With N12-SX, we obtain for Sc6TeO12 [R-3] a calculated lowest direct bandgap of 5.702 eV.